{"formula": "elemental silicon-I", "case": "point defect Ti_Si, charge -1, spin 1/2, about D2d symmetry, nucleus: Si with 4 Si at 2.34 to 2.36 Å, 3.87 Å from the atom with the most spin, mean of 4 alike", "xc": "PBEsol on HSE06 geometries", "remark": "sensitive to the k-mesh", "net spin on the atom (in its Voronoi cell) [electrons]": 0.003}